First-principles data

Crystal, Symmetry, System, Method, Result
β-ZrSi, -, -, GGA-PBE, DOS near EF (about ±0.4 eV) 0.347 states/eV per atom
wilkmanite (Ni₃Se₄), "C2/m, no. 12", "point defect S_{Se} (5-fold site), 25% S substitution", DFT-LDA, DOS near EF (about ±0.4 eV) 0.645 states/eV per atom
VNbO₄, "I4₁md, no. 109", -, GGA-PBEsol, DOS near EF (about ±0.4 eV) 0.408 states/eV per atom; spin polarization ratio near the Fermi energy 75.48 %; highest spin magnetic moment among all atomic sites 1.285 μ_B
ZrHf₃N₄, "Pm-3m, no. 221", "point defect C_{N} (next to 6 Hf), 6.25% C substitution", GGA-PBEsol, DOS near EF (about ±0.4 eV) 0.301 states/eV per atom
TaHfC₂, "P4/mmm, no. 123", "point defect N_{C} (next to 2 Hf and 4 Ta), 6.25% N substitution", rev-vdW-DF2, DOS near EF (about ±0.4 eV) 0.244 states/eV per atom
RhPt, R-3m, "neutral Rh-on-Pt antisite, 32-atom cell", LDA (VWN), DOS near EF (about ±0.4 eV) 1.539 states/eV per atom
TaHfSi, "Fmmm, no. 69", "point defect Nb_{Ta}, 25% Nb substitution", GGA-PBEsol, DOS near EF (about ±0.4 eV) 0.526 states/eV per atom
Au₇Ag, "Fm-3m, no. 225", "point defect Cu_{Au} (next to 2 Ag and 10 Au), on 1 of 28 sublattice sites", r²SCAN, DOS near EF (about ±0.4 eV) 0.267 states/eV per atom